Crystal, System, Functional, Remark, Ground-state Bader charge of F [e], Bader charge of F with the core hole (hole charge included) [e], Extra electrons in the adsorbate's Bader volumes with the core hole relative to the ground state (overestimate of charge transfer)
bare C54-TiSi2(001), "F atom (bonded to Ti of the surface) of reacted TaF5 (split into F4Ta (on Si and Ti) and F (on Ti)), coverage 0.64 per nm²", r2SCAN on r2SCAN+rVV10 geometries, "the thin slab distorts; the surface is metastable, as it has a lower form; other products may be lower", -0.66, 0.00, 0.40